DFT results

* RuIrSiP (P21/c): r2SCAN modulus of rigidity (G) 92 GPa, Young's modulus 244 GPa
* niobium indium carbide MAX phase: r2SCAN modulus of rigidity (G) 104 GPa, Young's modulus 259 GPa
* Er3As5O12 (P1): r2SCAN modulus of rigidity (G) 43 GPa, Young's modulus 108 GPa
* SnTe3 (P4/nmm): r2SCAN modulus of rigidity (G) 10 GPa, Young's modulus 27 GPa
* ditantalum pentoxide (I4/mmm): r2SCAN modulus of rigidity (G) 75 GPa, Young's modulus 199 GPa; vs expt.: Ta2O5 (amorphous): Young's modulus 140 GPa (film); Ta2O5 (phase not stated): shear modulus 58 GPa (effective C44 of textured sputtered film, surface acoustic waves)
* Li2InGaSi2Te2Se6 (P1): r2SCAN+rVV10 modulus of rigidity (G) 14 GPa, Young's modulus 35 GPa
* In4Al2S9 (P21): r2SCAN+rVV10 modulus of rigidity (G) 18 GPa, Young's modulus 45 GPa
* Cs2Ag2SnTe2S2 (C2/c): r2SCAN+rVV10 modulus of rigidity (G) 9 GPa, Young's modulus 24 GPa
* Sr2BiInO6 (P21/c): r2SCAN modulus of rigidity (G) 65 GPa, Young's modulus 168 GPa
* Sc2NiGe6 (Cmce): r2SCAN modulus of rigidity (G) 70 GPa, Young's modulus 171 GPa
* Pd5RhTe4 (C2): PBEsol modulus of rigidity (G) 34 GPa, Young's modulus 93 GPa
* ThMo2O8 (I4/m): r2SCAN modulus of rigidity (G) 26 GPa, Young's modulus 61 GPa
* BaCd2WN4 (I-42m): r2SCAN modulus of rigidity (G) 37 GPa, Young's modulus 99 GPa
* Sc2Ni3Ga (P63/mmc): PBEsol modulus of rigidity (G) 66 GPa, Young's modulus 172 GPa
* Y2AuAlO5 (P-6m2): r2SCAN modulus of rigidity (G) 36 GPa, Young's modulus 100 GPa
* SnV2Br6 (C2/m): r2SCAN+rVV10 modulus of rigidity (G) 8 GPa, Young's modulus 22 GPa
* LiPa3O8 (I4/mmm): r2SCAN modulus of rigidity (G) 72 GPa, Young's modulus 192 GPa
* CsBa3La4Au12Zn4 (P6/mmm): r2SCAN modulus of rigidity (G) 16 GPa, Young's modulus 45 GPa
* LiCaB9 (C2/m): r2SCAN modulus of rigidity (G) 81 GPa, Young's modulus 204 GPa
* Ta3Si (P42/n): r2SCAN modulus of rigidity (G) 96 GPa, Young's modulus 251 GPa
* MgTl2SiP4 (I-42m): r2SCAN modulus of rigidity (G) 32 GPa, Young's modulus 83 GPa
* AgFeSe2 (Pna21): r2SCAN modulus of rigidity (G) 13 GPa, Young's modulus 36 GPa
* NbMoAl6 (Cmmm): r2SCAN modulus of rigidity (G) 102 GPa, Young's modulus 247 GPa
* manganese tungsten oxide (Cmcm): r2SCAN+U modulus of rigidity (G) 32 GPa, Young's modulus 82 GPa
* tellurium(IV) oxide (P21/c): r2SCAN+rVV10 modulus of rigidity (G) 24 GPa, Young's modulus 59 GPa; vs expt.: TeO2 (P41212): Young's modulus 45 GPa; TeO2 (paratellurite, P41212): shear modulus 19 GPa (298 K, isotropic average)
* Ni5Pd7 (C2/m): r2SCAN modulus of rigidity (G) 64 GPa, Young's modulus 171 GPa
* Mn2In2Ti4N5 (P-3m1): r2SCAN modulus of rigidity (G) 81 GPa, Young's modulus 202 GPa
* TiRh3Al2 (Cmme): r2SCAN modulus of rigidity (G) 94 GPa, Young's modulus 246 GPa
* Cs4ZnSe3 (Pnma): r2SCAN+rVV10 modulus of rigidity (G) 6 GPa, Young's modulus 16 GPa
* CsCuSnSe3 (Cmcm): r2SCAN+rVV10 modulus of rigidity (G) 15 GPa, Young's modulus 40 GPa
* β-sodium metagallate: r2SCAN modulus of rigidity (G) 35 GPa, Young's modulus 91 GPa
* RbHf9N10 (P-3m1): r2SCAN modulus of rigidity (G) 133 GPa, Young's modulus 332 GPa